Task: estimate the DFT (r2SCAN) result for TaNb2Au6Pb3 [Cmmm].
Answer: density of states within about 0.4 eV of the Fermi level 0.572 states/eV per atom

Task: estimate the BEEF-vdW result for CaNi3ZnAl [P2/m] (-1.5% strain along [100], no Poisson relaxation).
Answer: calculated band gap 0.00 eV

Task: estimate the DFT (PBEsol) result for Cd2ZnSe3 [I-4m2] (external pressure of 3 GPa) (remark: without LO-TO splitting).
Answer: highest zone-center phonon frequency 221 cm-1

Task: estimate the DFT (PBEsol) result for In2Ga2PSb3 [Cm] (at 1.5 GPa).
Answer: lowest optical phonon at the zone centre (negative if imaginary) 33.50 cm⁻¹

Q: What does revTPSS give for LaYMo2B2N2 [P4mm]?
A: The calculated band gap is 0.00 eV.

Q: What does PBEsol+DMFT give for Ba2TiS2Te2 [I4/mmm]?
A: The largest lasting moment of a d shell in the paramagnet is 0.042 μB, the largest instantaneous moment of a d shell is 1.483 μB and the mass enhancement of the quasiparticles is 1.055.

Q: What does hybrid DFT (HSE06) give for BaPdZn2 [R3m]?
A: The density of states within about 0.2 eV of the Fermi level is 0.497 states/eV per atom and the mean Fermi velocity is 6.348 10⁵ m/s.

Task: estimate the DFT (r2SCAN) result for Ag8In3Sn [Imm2].
Answer: formation energy -0.02 eV/atom

Q: What does DFT (r2SCAN) give for ordered Hf0.5Ti0.5As0.5P0.5 [P6_3mc]?
A: The formation energy is -1.30 eV/atom.

Q: What does hybrid DFT (HSE06) give for Ag2CdGeS4 [I-42m] (under uniaxial strain of +2% in the [100] direction)?
A: The lowest optical phonon at the zone centre (negative if imaginary) is 41.60 cm⁻¹.

Task: estimate the hybrid DFT (HSE06) result for Sn7C [Pmm2] (under uniaxial strain of -0.75% in the [001] direction).
Answer: density of states within about 0.2 eV of the Fermi level 0.092 states/eV per atom, energy relative to the unstrained cell 0.312 meV/atom and uniaxial stress, positive in tension -0.448 GPa

Task: estimate the PET-MAD-S 1.6 (machine-learned potential) result for PbGe3Si [Imm2] (+1.5% uniaxial strain along [010]).
Answer: energy relative to the unstrained cell 1.421 meV/atom and uniaxial stress, positive in tension 1.183 GPa